First-principles data

compound & case & theory & remark & O 1s XPS binding energy shift (initial-state approximation) referenced to the mean of all O sites in the defect-free film [eV] & change in the atom's initial-state O 1s binding energy on introducing the defect [eV] \\
\hline
melt-quenched amorphous InGaZnO$_4$ (quench rate 270 K/ps) & O atom (bonded to 2 Ga and 1 Zn; 2.70 Å from the defect) at an O vacancy holding one H (charge +1; as H on metal; the missing O was bonded to 1 In, 1 Ga and 2 Zn; nearest metals Ga at 1.9 Å, In at 2.2 Å, Zn at 2.3 Å, Zn at 2.5 Å and Zn at 3.6 Å) & r2SCAN & not checked against measurements; a learned potential made the glass; includes a lasting rearrangement of the glass; without the cell's charged background, about 0.2 eV higher per unit of positive charge; with the core hole its sign may differ & -0.48 & 0.01 \\